First-principles data

When rhodium metal (+2% uniaxial strain parallel to [110]) is calculated with LDA (VWN), the density of states within about 0.2 eV of the Fermi energy is 1.355 states/eV per atom and the Fermi-surface average of vF is 5.935 10⁵ m/s.
When InPd5Lu4 (space group P4/mmm) (constrained to the Sc4Pd5In lattice) is calculated with DFT-HSE06, the density of states within about 0.2 eV of the Fermi energy is 0.462 states/eV per atom.
When L12 Rh3Ti is calculated with LAK, the density of states within about 0.2 eV of the Fermi energy is 0.881 states/eV per atom and the Fermi-surface average of vF is 4.140 10⁵ m/s.
When Sn3Ni3In (space group Cm) is calculated with DFT-r2SCAN, the density of states within about 0.2 eV of the Fermi energy is 0.443 states/eV per atom.
When W2VCo2Si4 (space group P3m1) is calculated with optB86b-vdW, the density of states within about 0.2 eV of the Fermi energy is 0.304 states/eV per atom.
We ran BEEF-vdW on Ga2Cu2AgAu2 (space group C2/m) and found that its density of states within about 0.2 eV of the Fermi energy is 0.270 states/eV per atom.
When cubic Laves phase uranium dialuminide (+2% uniaxial strain parallel to [001]) is calculated with HISS, the density of states within about 0.2 eV of the Fermi energy is 0.274 states/eV per atom, the spin polarization near the Fermi level is -33.90 % and the highest spin moment of any atom is 2.518 μB.
We ran DFT-PBEsol on MnFe2PdNi2 (space group Pmmm) (remark: not the ground state; doubtful) and found that its density of states within about 0.2 eV of the Fermi energy is 1.097 states/eV per atom and its highest spin moment of any atom is 2.640 μB.
When scandium digermanide (space group Cmcm) (+2.25% shear deformation between [100] and [001]) is calculated with HISS, the density of states within about 0.2 eV of the Fermi energy is 0.305 states/eV per atom, the strain energy is 2.502 meV atom⁻¹ and the shear stress σs is 1.985 GPa.
When WNbTaHfC4 (space group Cm) (-1.5% uniaxial strain parallel to [001]) is calculated with DFT-HSE06, the density of states within about 0.2 eV of the Fermi energy is 0.242 states/eV per atom, the strain energy is 4.320 meV atom⁻¹ and the uniaxial normal stress (compression negative) is -8.299 GPa.
We ran optB88-vdW on Nb3GaN (space group Cmcm) (+0.8% biaxial strain in the (001) plane) and found that its density of states within about 0.2 eV of the Fermi energy is 0.483 states/eV per atom.
When hexagonal titanium diboride is calculated with DFT-HSE06, the density of states within about 0.2 eV of the Fermi energy is 0.099 states/eV per atom.
We ran DFT-PBEsol on CrZrHf2N4 (space group Pmmm) and found that its density of states within about 0.2 eV of the Fermi energy is 0.379 states/eV per atom, its spin polarization near the Fermi level is 6.43 %, its GH is 156.2 GPa, its Young's modulus (Voigt–Reuss–Hill average) is 391.6 GPa, its highest spin moment of any atom is 2.279 μB and its Hill-averaged Poisson ratio is 0.254.
When Zn4Sr3Si2 (space group C2/m) is calculated with DFT (LDA), the density of states within about 0.2 eV of the Fermi energy is 0.488 states/eV per atom.
When alpha-tungsten carbide (+2.4% uniaxial strain parallel to [1-100]) is calculated with HSEsol, the density of states within about 0.2 eV of the Fermi energy is 0.100 states/eV per atom, the strain energy is 12.81 meV atom⁻¹ and the uniaxial normal stress (compression negative) is 16.70 GPa.
When Zr4O2SbS (space group P-6m2) (+1.5% shear deformation between [0001] and [1-100]) is calculated with DFT-PBEsol, the density of states within about 0.2 eV of the Fermi energy is 0.487 states/eV per atom, the strain energy is 0.944 meV atom⁻¹ and the shear stress σs is 1.294 GPa.